DFT results

| Crystal | Case | Theory | Remark | Result |
|---|---|---|---|---|
| thermal ALD of NiAl on Al/Ni-terminated NiAl(110) from NiCp(NO), then AlH3(N(CH3)3) | doses: 10 Pa for 2 s then 100 Pa for 10 s, with 5 s purges | a mean-field microkinetic model on r²SCAN+rVV10//rev-vdW-DF2 (worse than guessing on published processes) | this model missed its lab check; the model has no sink for the precursor's carbon, so any that stays limits growth; saturation is unsure, as dense layers rebuild the surface; the cycles deposit an excess of the co-reactant's metal, with solid Al2O3 favoured; the co-reactant alone keeps depositing its own metal | net growth per cycle (GPC) of Al at 400 °C 3.8e+06 atoms/nm²; net growth per cycle (GPC) of Ni at 400 °C 0.038 atoms/nm² |
| gas-phase dissociative electron attachment e⁻ + ZrMe → Zr⁻ + CH3 | - | PBE0-D3(BJ)//ωB97X-D3(BJ) | not checked against measurements; a ground state's spin is unsure; an atom's spin-orbit lowering may be too small | thermochemical threshold at 0 K 2.14 eV |
| isolated neutral Ne–Sb diatomic system | lowest unrestricted SCF solution located | scalar-relativistic r²SCAN | - | net number of unpaired electrons at 1.1 Å 1; net number of unpaired electrons at 1.2 Å 1; net number of unpaired electrons at 1.3 Å 1; net number of unpaired electrons at 1.4 Å 1; net number of unpaired electrons at 1.5 Å 1; net number of unpaired electrons at 1.6 Å 1 |
| freestanding polar orthorhombic (Pmn2_1) HfO2 (010) slab with 8 cation layers | indices based on a 3.4 × 5.1 × 3.8 Å unit cell, bare surfaces | r²SCAN+rVV10 | not checked against measurements; it may have no barrier to the lower form; only metastable | surface formation energy (mean of both faces) 1.3 J/m²; excess energy over the monoclinic bulk crystal (space group P21/c) 366.7 meV per cation; ΔE above the lowest-energy configuration found for the same film 8 meV per cation; magnitude of the vacuum-level offset between the two faces 0.01 eV |